Simulation summary

| Formula | Method | Remark | Γex per path for step descent at 25 °C [s⁻¹] | Γex per path for step descent at 100 °C [s⁻¹] | Γex per path for step descent at 250 °C [s⁻¹] | Γex per path for step descent at 400 °C [s⁻¹] |
|---|---|---|---|---|---|---|
| single tin adatom at a close-packed step of Au(100) | transition-state theory on PBEsol with r²SCAN+rVV10's prefactor | the same calculation in r2SCAN+rVV10 missed its lab check on barriers; the prefactor is assumed, and may be tenfold off | 14 | 2500 | 920000 | 2.4e+07 |
| a single Ti adatom at a close-packed step of Ag(100) | transition-state theory on r²SCAN+rVV10 | this method missed its lab check on barriers; the adatom is metastable, as it's lower once it enters or rearranges the surface; the prefactor is assumed, and may be tenfold off | 1.4e+07 | 1.8e+08 | 3.2e+09 | 1.6e+10 |